Q: What does r2SCAN on r2SCAN+rVV10 geometries give for a Ge atom (in Cl2Ge; bonded to 2 Cl, and to Ge of the surface) of reacted GeCl4 (split into Cl2Ge (on Ge) and 2 × Cl (on Ge)) on Ge(100)-p(2×2) (clean, buckled dimers) (coverage 0.78 per nm²) (remark: other products may be lower; less sure, as electrons probably drifted into a level that the hole pulls down)?
A: The final-state Bader charge of Ge, including the core-hole charge is 0.78 e and the Bader electron gain ΔN of the adsorbate in response to core ionization (overestimates the transferred charge) is 0.69.

Task: estimate the HSE06 hybrid DFT result for an O vacancy near the interface of amorphous Al2O3 on ZnO(11-20) (2.4 Å into the ZnO from interface 2, at a site bonded to 4 Zn) (remark: one site in one model; a metastable level; not converged with the cell's size; this method missed its lab check; includes rebonding).
Answer: vertical transition level relative to the valence band maximum of ZnO, q = +1 → 0 2.80 eV, E(q = 0, geometry of q = +1) − E(q = 0, relaxed geometry) 1.02 eV, vertical transition level relative to the valence band maximum of ZnO, q = 0 → +1 0.64 eV, E(q = +1, geometry of q = 0) − E(q = +1, relaxed geometry) 1.14 eV and ΔQ (+1/0) 5.2 amu^½ Å

Task: estimate the DD-RSH-CAM result for a Mn$_{\mathrm{i}}$ center in zircon-type ZrSiO$_{4}$ (remark: a lower state may be missing; a charge may not be stable; the carriers may be the host's own; this method missed its lab check).
Answer: lower end of the stable charge-state range -1 e

Task: estimate the r2SCAN ΔSCF on r2SCAN+rVV10 geometries result for a C atom (bonded to 2 H and 2 C; one of 2 alike) of intact adsorbed BuNH2 on amorphous SiO$_{2}$ with 4.1 F atoms/nm² (coverage 0.69 per nm²) (remark: not checked against measurements; one small patch, and a learned potential made the glass; the surface is metastable, as it has a lower form).
Answer: core-level C 1s binding-energy shift (relative to C bonded to 2 H and 2 C in gaseous BuNH2, a mean over 2 such atoms) 0.62 eV, initial-state part of the C 1s shift (relative to C bonded to 2 H and 2 C in gaseous BuNH2, a mean over 2 such atoms) 1.16 eV and final-state (screening) part of the C 1s shift (relative to C bonded to 2 H and 2 C in gaseous BuNH2, a mean over 2 such atoms) -0.54 eV

Task: estimate the B3LYP-D4/C-PCM result for the second transition state in the aqueous cleavage of the Si-N bond of SiF2-NH in the ring SiF2NH(SiH2NH) (a cluster model of silicon nitride) by HF with H3O⁺ (3 further explicit waters, etchant at 1 mol/L, its parts already together, associative path; at this point: Si-N breaks) (remark: a structure keeps a stray imaginary mode).
Answer: Si–N distance to the leaving group 2.510 Å and imaginary frequency magnitude 161 1/cm

Task: estimate the HSE06 hybrid DFT result for interstitial oxygen near the SiO$_{2}$-on-Si$_{0.75}$Ge$_{0.25}$(001) interface, Si$_{0.75}$Ge$_{0.25}$ strained to Si (1.9 Å into the amorphous SiO2 from interface 1, bonded to 1 Ge + 2 Si at charge +1, bonded to 2 Si at charge -2) (remark: one site in one model; one charge is only metastable; this method missed its lab check; includes rebonding).
Answer: vertical transition level relative to the valence band maximum of Si$_{0.75}$Ge$_{0.25}$, q = -1 → 0 0.50 eV, E(q = 0, geometry of q = -1) − E(q = 0, relaxed geometry) 1.68 eV and ΔQ (0/-1) 10.5 amu^½ Å

Q: What does RPBE//r2SCAN+rVV10 give for the etch step *GaBr2 + Br2(g) → *GaBr2-Br + Br (on 1 As), where Br is shared with In (Br2 splitting its Br-Br bond; once the site has reacted with 2 Br2) on bare In0.5Ga0.5As(110) (1.46 nm² cell) (remark: not checked against measurements; a barrierless path may exist; a higher saddle may lie on the way; a lower path may exist; the alloy is an ordered stand-in; the reference surface relaxed to a lower form; the saddle covers only a later part of the step)?
A: The activation barrier relative to the initial state is 0.59 eV and the saddle-point energy relative to the separated reactants is -1.33 eV.

Q: What does ωB97M-V//r2SCAN+rVV10 give for the ligand transfer O* + TiF4 → O-TiF3* + F*, which hands F to a top Mg atom (originally bonded to 5 O) on unpassivated MgO(100) surface (1.41 nm² cell) (remark: not checked against measurements; a higher saddle may lie on the way; the saddle may be that of another motion)?
A: The energy barrier from the adsorbed state is 2.35 eV, the saddle-point energy relative to the separated reactants is -0.02 eV and the reverse reaction barrier is 0.00 eV.

Q: What does G0W0@ωB97X-D3(BJ)//ωB97X-D3(BJ) give for gaseous SiF(OEt) (name: ethoxofluorosilicon)?
A: The BE of occupied level 7 (levels counted from the highest, degeneracies grouped) is 15.4 eV, the BE of occupied level 8 (levels counted from the highest, degeneracies grouped) is 15.6 eV, the BE of occupied level 9 (levels counted from the highest, degeneracies grouped) is 16.7 eV, the BE of occupied level 10 (levels counted from the highest, degeneracies grouped) is 17.2 eV and the BE of occupied level 11 (levels counted from the highest, degeneracies grouped) is 18.4 eV.

Q: What does ωB97M-V//r2SCAN+rVV10 give for SiMe3(NHSiMe3) adsorbed on Si(111), with one Cl on each top Si atom (coverage 0.87 per nm², intact) (remark: not checked against measurements)?
A: The adsorption energy, defined as E(adsorbate/surface) − E(surface) − E(free adsorbate) is -0.53 eV.

Task: estimate the GGA-PBEsol result for B-vacancy-assisted migration of B-site La in cubic BN (path: the lowest for long-range travel, charge -3) (remark: not checked against measurements).
Answer: lowest principal value of the migration dipole tensor, P$_{saddle}$ − ⟨P$_{ground}$⟩ with the ground state averaged over its orientations (positive when it dilates the lattice) -18.5 eV, middle principal value of the elastic dipole difference between the transition state and the orientational average of the ground state, positive for expansion 1.7 eV and largest principal value of the saddle-point elastic dipole tensor relative to the orientationally averaged ground-state dipole tensor (positive for lattice expansion) 19.0 eV

Q: What does HSE06 on r2SCAN geometries give for an In atom (bonded to 6 O; 2.77 Å from the defect) at interstitial H (charge -1; as a hydroxyl; nearest metals Ga at 2.3 Å, Ga at 2.4 Å, In at 2.7 Å, In at 2.8 Å and In at 3.0 Å) in a-In–Ga–Zn–O with cation ratio In:Ga:Zn = 2:3:1 (remark: such values missed their lab check, which had only other elements; a learned potential made the glass; metals trap two of the electrons, and in HSE06 such forms are almost never as stable as charge +1; includes a lasting rearrangement of the glass)?
A: The ¹¹⁵In quadrupolar coupling constant C_Q is -204 MHz.

Task: estimate the LAK on r2SCAN geometries result for a Zn atom (bonded to 4 O at 1.93 to 2.01 Å) in amorphous In-Zn mixed oxide with a molar In-to-Zn ratio of 1:3 (defect-free, quenched sample 7) (remark: such values missed their lab check; a learned potential made the glass; the sign means little, as η is near 1).
Answer: ⁶⁷Zn quadrupole coupling constant (C_Q) -15.8 MHz

Task: estimate the LAK on r2SCAN geometries result for a Zn atom (bonded to 4 O; 3.70 Å from the defect) at an O vacancy holding one H (charge -1; as H on metal; the missing O was bonded to 2 In and 1 Zn; nearest metals In at 1.8 Å, In at 1.9 Å, Zn at 2.2 Å, Ga at 3.3 Å and Zn at 3.5 Å) in amorphous InGaZnO$_{4}$ generated with a cooling rate of 3 K/ps (remark: such values missed their lab check; a learned potential made the glass; it may ionize in a larger cell; metals trap two of the electrons, and in HSE06 such forms are almost never as stable as charge +1).
Answer: ⁶⁷Zn quadrupole coupling constant (C_Q) -20.2 MHz

Q: What does HSE06 on r2SCAN geometries give for rhombohedral LiNbO$_{3}$ (space group R3c) (LiNbO3-type structure, in biaxial tension in (11-20), equal strains in the plane, free along its normal) (remark: not checked against measurements; in r2SCAN an instability sets in before the peak)?
A: The ideal biaxial strength estimated at the r2SCAN peak strain is 13.0 GPa.

Task: estimate the r2SCAN+rVV10//rev-vdW-DF2 result for CF$_{2}$C(O)CC(CF$_{3}$)O(ads) → CF$_{3}$C(O)CC(CF)O(ads) + F(ads) on the Rh(100) surface (remark: not checked against measurements).
Answer: reaction energy at infinite separation of the adsorbed species -0.80 eV